DFT results

W2NbS5Te (space group P3m1) by rVV10 -> min. optical phonon freq. at Γ (imag. as negative) 17.29 1/cm
ScRhNiSn (space group F-43m) by BEEF-vdW -> min. optical phonon freq. at Γ (imag. as negative) 107.7 1/cm
MnPtFe6 (space group P-6m2) by MACE-MPA-0 (machine-learned potential) -> min. optical phonon freq. at Γ (imag. as negative) 81.39 1/cm
Co5Pt4Ni (space group P3m1) by EAM (force field) -> min. optical phonon freq. at Γ (imag. as negative) 30.41 1/cm
Sc5BiSiSe3S2 (space group Cm) by PET-OMat-S (machine-learned potential) -> min. optical phonon freq. at Γ (imag. as negative) 38.95 1/cm
Hg6S5Se (space group P31m) by PET-OMat-S (machine-learned potential) -> min. optical phonon freq. at Γ (imag. as negative) 25.07 1/cm
ScGaGe (space group Cmcm) by PBEsol -> min. optical phonon freq. at Γ (imag. as negative) 85.13 1/cm
V8Cr (space group I4/mmm) by PET-OMat-S (machine-learned potential) -> min. optical phonon freq. at Γ (imag. as negative) 146.0 1/cm
Sc4Ru2NiGa (space group R-3m) by SevenNet-0 (machine-learned potential) -> min. optical phonon freq. at Γ (imag. as negative) 64.07 1/cm
CsLaGe2O6 (space group P4/mmm) by SevenNet-0 (machine-learned potential) -> min. optical phonon freq. at Γ (imag. as negative) 91.06 1/cm
RbKNaP (space group P6_3mc) by PBEsol -> min. optical phonon freq. at Γ (imag. as negative) 52.81 1/cm, E_onset (α = 10 μm⁻¹) 1.684 eV, reflectance (589 nm) 38.39 %, real refractive index (589 nm) 2.822, absorption index k at 589 nm 1.927, real refractive index (193 nm) 0.830
carbon dioxide phase III, (010)-plane biaxial strain: +2.25%, cell clamped out of plane by HSE06+D3 -> min. optical phonon freq. at Γ (imag. as negative) 49.80 1/cm
FePd3 (space group I4/mmm) by PBEsol -> min. optical phonon freq. at Γ (imag. as negative) 145.6 1/cm
Hf2MnFe3 (space group R-3m) by PET-OMat-S (machine-learned potential) -> min. optical phonon freq. at Γ (imag. as negative) 129.7 1/cm
Sr2LuAsO6 (space group C2/m) by PBEsol -> min. optical phonon freq. at Γ (imag. as negative) 45.83 1/cm, average high-frequency dielectric constant 4.263, long-wavelength index of refraction (isotropic average) 2.065
Ba6TiO8 (space group Fm-3m) by rigid-ion Morse (force field) -> min. optical phonon freq. at Γ (imag. as negative) 56.20 1/cm
SrSbAsO6 (space group P312) by SevenNet-l3i5 (machine-learned potential) -> min. optical phonon freq. at Γ (imag. as negative) 116.0 1/cm
TiZnIn2 (space group P4/mmm) by HSE06 -> min. optical phonon freq. at Γ (imag. as negative) 100.2 1/cm
CsRbBrI (space group P4/mmm), -3% uniaxial strain along [100] by PBEsol -> min. optical phonon freq. at Γ (imag. as negative) 22.24 1/cm, average high-frequency dielectric constant 2.754, long-wavelength index of refraction (isotropic average) 1.660
MoW6 (space group C2/m) by GFN1-xTB (tight binding) -> min. optical phonon freq. at Γ (imag. as negative) 81.10 1/cm
Cd2STe (space group R3m) by PBEsol -> min. optical phonon freq. at Γ (imag. as negative) 33.85 1/cm
ZrCoAs (space group P4/nmm) by PET-OMat-S (machine-learned potential) -> min. optical phonon freq. at Γ (imag. as negative) 42.04 1/cm
Ca2NiAu3Ga4 (space group P-4m2) by PBEsol -> min. optical phonon freq. at Γ (imag. as negative) 35.37 1/cm
CaCe2O4 (space group Fd-3m) by MACE-MPA-0+D3(BJ) (machine-learned potential) -> min. optical phonon freq. at Γ (imag. as negative) 46.18 1/cm